| formula | space group | case | theory | remark | result |
|---|---|---|---|---|---|
| gaseous CH2FCH2F | - | name: 1,2-difluoroethane | ωB97M-V//ωB97X-D3(BJ) | the ion is at best metastable | F 2p contribution to the orbital occupied by the extra electron in the fragmented anion 49 %; C 2p contribution to the orbital occupied by the extra electron in the fragmented anion 45 %; r.m.s. radius of the captured electron's orbital in the anion after dissociation 1.9 Å |
| amorphous In-Ga-Zn oxide (In:Ga:Zn = 4:2:3) | - | Zn atom (bonded to 3 O; to 5 O without the defect; 1.96 Å from the defect) at an O vacancy (charge 0; the missing O was bonded to 1 In, 1 Ga and 2 Zn; nearest metals Ga at 1.7 Å, Zn at 1.9 Å, Zn at 2.0 Å, In at 2.9 Å and Ga at 3.2 Å) | LAK on r2SCAN geometries | such values missed their lab check; a learned potential made the glass; the sign means little, as η is near 1 | ⁶⁷Zn quadrupolar coupling constant C_Q 14.4 MHz |
| gas-phase ion-pair formation e⁻ + TeMeCl → TeCl⁻ + CH3⁺ + e⁻ | - | - | ωB97M-V//ωB97X-D3(BJ) | not checked against measurements | thermodynamic threshold energy at 0 K 9.65 eV |
| NiAl | Pm-3m | (111) surface, outer planes as cut: Al/Ni/Al/Ni at depths of 0.0/0.8/1.7/2.5 Å | optB88-vdW//rev-vdW-DF2 | not checked against measurements | E_surf (at mid-range chemical potentials) 1.87 J m-2 |
| Ni3InN | Pm-3m | r2SCAN structure | PBEsol + Boltzmann transport with a constant mean free path | not checked against measurements | transverse ordinary magnetoresistance Δρ/ρ_0 (three-axis mean, B × mean free path = 100 T·nm) 0.95 %; transverse ordinary magnetoresistance Δρ/ρ_0 (three-axis mean, B × mean free path = 1000 T·nm) 54 %; relative resistivity change from orbital motion in a longitudinal magnetic field, averaged over three axes at Bℓ = 100 T nm 0.41 %; relative resistivity change from orbital motion in a longitudinal magnetic field, averaged over three axes at Bℓ = 1000 T nm 6.9 % |
| baddeleyite (ZrO2) | - | point defect Te_{O}, on the O site with 4 Zr neighbours at a mean 2.21 Å, net spin 0 μB at charge +4 and 1 μB at charge +3 | HISS | it has rearranged away from the named sites; one charge is never the lowest (negative U); an unsure charge correction; such values missed their lab check | reorganization energy in charge state +4, from the optimized geometry of charge state +3 1.68 eV; Huang–Rhys factor in charge state +4, starting from the geometry of charge state +3 45; ħω_eff, charge state q = +4, along the +4/+3 configuration coordinate 34 meV; reorganization energy in charge state +3, from the optimized geometry of charge state +4 1.42 eV; Huang–Rhys factor in charge state +3, starting from the geometry of charge state +4 46; ħω_eff, charge state q = +3, along the +4/+3 configuration coordinate 27 meV |
| SiClI on Si-terminated Mo3Si(110) | - | - | optB88-vdW//rev-vdW-DF2 | the same calculation in rev-vdW-DF2 missed its lab check | formation energy relative to HCl(g), SiH4(g), HI(g) and H2(g) -2.79 eV |
| the gas-phase dissociative electron attachment e⁻ + SiCl3(OPh) → SiCl3⁻ + OPh | - | - | r2SCAN-D4//ωB97X-D3(BJ) | not checked against measurements | thermodynamic threshold energy at 0 K 1.17 eV |
| ZrO2 in its polar orthorhombic Pca2₁ form with Ge replacing 12.5% of the cations, the dopants placed on neighbouring sites | - | stress-free, Zr28Ge4O64 cell, single domain, axis 1 the long one and 3 along the polarization as counted from fluorite | LDA | not checked against measurements | d33,f of a substrate-clamped film along the c axis -5.59 pm/V |
| electron-induced ion-pair dissociation of gaseous Ni(C2H4)(CO)3 into C2H4⁺ and Ni(CO)3⁻ | - | - | r2SCAN-D4//ωB97X-D3(BJ) | not checked against measurements | thermodynamic threshold energy at 0 K 9.58 eV |
| transfer of CH3CH(CH2)CH3 from adsorbed Al(CH3CH(CH2)CH3)Cl to the Al-terminated RuAl(100) surface leaving adsorbed AlCl | - | - | r2SCAN+rVV10//rev-vdW-DF2 | this method puts whole depositions too far uphill | reaction energy relative to isolated adsorbed species, without coadsorbate interactions 0.66 eV |
| amorphous SiO2 after drying, with 1.4 free OH/nm² and exposed, strained Si centers | - | surface Si atom (bonded to 3 O, and to Cl of the adsorbate; 1.5 Å below the adsorbate-free surface's top heavy atom) beside reacted BCl3 (split into BCl2 (on O) and Cl (on Si)), coverage 0.69 per nm² | PBEsol ΔSCF on r2SCAN+rVV10 geometries | its lab check passed, but had no case like this; one small patch, and a learned potential made the glass; the surface is metastable, as it has a lower form; other products may be lower | Si 2p3/2 XPS binding energy referred to the vacuum level of the surface before adsorption and calibrated to a single measured peak 108.92 eV; Si 2p3/2 BE shift from the substrate signal 0.34 eV |
| addition MoO2Cl2(g) + H2O(g) → MoO(OH)2Cl2(g) | - | - | transition-state theory with Eckart tunneling on PW6B95-D3(BJ)//ωB97X-D3(BJ) | not checked against measurements; may be far slower at low pressure | log10 k_HPL at 100 °C (k in cm³/molecule/s) -24.0; log10 k_HPL at 200 °C (k in cm³/molecule/s) -22.0; log10 k_HPL at 300 °C (k in cm³/molecule/s) -20.5; log10 k_HPL at 400 °C (k in cm³/molecule/s) -19.5 |
| α-Al2O3 | R-3c | Mg on Al's site, in its lowest form at each charge | HSE06 | not checked against measurements | formation energy relative to the unstrained crystal at -1.5% hydrostatic volume strain, charge -1, Fermi energy at the valence band edge 111 meV; formation energy relative to the unstrained crystal at +1.5% hydrostatic volume strain, charge -1, Fermi energy at the valence band edge -112 meV; E_form(ε_biax = -2%) − E_form(ε_biax = 0), (001) plane, q = -1, E_F = E_V 190 meV; E_form(ε_biax = +2%) − E_form(ε_biax = 0), (001) plane, q = -1, E_F = E_V -417 meV; change in defect formation energy at -1% strain under uniaxial stress along [100] for charge state -1, most favorable orientation, Fermi level at the VBM 32 meV; change in defect formation energy at +1% strain under uniaxial stress along [100] for charge state -1, most favorable orientation, Fermi level at the VBM -74 meV |
| amorphous InGaZnO4 | - | O atom (bonded to 2 In, 1 Ga and 1 Zn; 2.74 Å from the defect) at an O vacancy holding one H (charge -1; as H on metal; the missing O was bonded to 2 Ga and 1 Zn; nearest metals Ga at 1.9 Å, Zn at 2.1 Å, Ga at 2.7 Å, Ga at 3.1 Å and Zn at 3.4 Å) | LAK on r2SCAN geometries | such values missed their lab check; a learned potential made the glass; it may ionize in a larger cell; metals trap two of the electrons, and in HSE06 such forms are almost never as stable as charge +1 | ¹⁷O C_Q -2.31 MHz |
| CoSi2 | #225 | fluorite-type structure, in compression along [100], other stresses relaxed | r²SCAN | past the first instability in r2SCAN | σ_true (compression positive) at compressive strain ε = 26% 155.7 GPa; σ_true (compression positive) at compressive strain ε = 28% 181.5 GPa; σ_true (compression positive) at compressive strain ε = 30% 210.8 GPa |
| loss of one Br atom from adsorbed SiH2Br to the surface, forming SiH2* and Br*, on Si-terminated WSi2(112) in the tetragonal phase | - | - | RPBE//rev-vdW-DF2 | - | activation energy (E_a) relative to the adsorbed reactant state 0.50 eV |
| bare (100) face of TiN | - | reaction [C4H7O]* + MoCl5 → Cl* + [C4H7O]MoCl4* at a full inhibitor layer of butanal (bound by butanal → C4H7O* + ½ H2; 5.6 per nm²), 1.78 nm² cell, gas at 10 Pa | transition-state theory on rev-vdW-DF2//r2SCAN+rVV10 | not checked against measurements; each molecule is taken to wait as the bound ion; from a constrained structure, not a true saddle; other bonds change too; the adsorbed precursor is ionized, so this holds only at about one per cell; the top may be a constrained point on the way into the layer; with estimated vibrations | log10 of the site-normalized net reaction rate in s⁻¹ at 250 °C, with competing channels neglected -7.9; log10 of the site-normalized net reaction rate in s⁻¹ at 400 °C, with competing channels neglected -6.3; log10 of the site-normalized net reaction rate in s⁻¹ at 550 °C, with competing channels neglected -5.3 |
| vacancy-compensated antipolar Pbca-ZrO2 (6.25 cation% Gd, 6.25 cation% Sc, 3.12% of O sites vacant) | - | stress-free, one quasi-random Zr28Gd2Sc2O62 cell | HSE06 on r2SCAN+rVV10 geometries | not checked against measurements; a more distorted form of the stress-free polar phase is lower | energy referenced to the polar Pca21 structure -1.3 meV per formula unit |
| C15 ZrZn2 | - | - | r2SCAN+rVV10//rev-vdW-DF2 | not checked against measurements | Δ_fH at T = 298 K within the harmonic approximation -0.391 eV/atom |
| HfO2(-111) (monoclinic, clean surface) | - | one impact of a neutral 15 eV Ar atom, incident along the normal, aimed at a point 0.1 Å from the highest atom, which is O, on a line that passes 0.10 Å from O at the top and 1.82 Å from Hf 0.9 Å below the top, slab at 0 K | r²SCAN | not checked against measurements; one trajectory, not a mean | lasting change in total energy on going from the undisturbed target and free incident particle to the relaxed target plus any departed particles at rest 1.97 eV |
| interstitial O in amorphous In-Ga oxide (In:Ga = 3:1) | - | at a site where it rests at charge 0 as a peroxide ion, with O bonded to Ga at 1.95 Å, In at 2.22 Å, and O bonded to Ga at 1.93 Å, In at 2.33 Å, Fermi level at the conduction band minimum, against ½O2 | r²SCAN | a learned potential made the glass; not checked against measurements, and a related check on crystals missed; one site in one model | charged-state formation energy (q = 0) 0.97 eV; charged-state formation energy (q = -2) 0.13 eV |
| Zr2Al2O7 glass | - | reaction Zr-O + H2O → Zr-OH + H-O of one molecule with one Zr-O bond, at one 2.23 Å bond picked for a low transition state, with the attacked Zr bonded to 7 O, and the leaving O to 3 Zr at angles of 87° and 146° to the bond, in the product | r2SCAN+rVV10 | a learned potential made the glass; other bonds change too; the molecule falls apart with no barrier | Zr–O distance for the scissile bond (attacked to departing atom) 2.95 Å; internuclear distance r between the attacked zirconium and the oxygen of the attacking molecule 2.31 Å; O(molecule)–H(transferred) distance 2.38 Å; d(O_leaving–H_transferred) 0.99 Å |
| reaction of HF with Si(OSiH3)F2–OSiH3 (model compound for SiO2) that cleaves the Si–O linkage in aqueous solution | - | 4 further explicit waters, etchant at 1 mol/L, associative path | ωB97M-V/SMD//B3LYP-D4 | this method missed its lab check | gas-phase electronic contribution to the activation free energy at 25 °C 38.0 kJ mol⁻¹; implicit solvation contribution to the free energy barrier at 25 °C -67.3 kJ mol⁻¹; zero-point energy contribution to the Gibbs free energy of activation at 25 °C 9.8 kJ mol⁻¹; ΔH_therm contribution to ΔG‡(25 °C) -3.2 kJ mol⁻¹; activation entropy term −TΔS‡ at 25 °C 65.0 kJ mol⁻¹ |